First-principles data

- AgVO3·H2O (Pnma), Sr substitutional on Ag (Sr_Ag), in the growth regime where the defect forms most readily: r2SCAN+rVV10 with HSE06 band edges energy of defect formation with the Fermi level at the gap centre 0.80 eV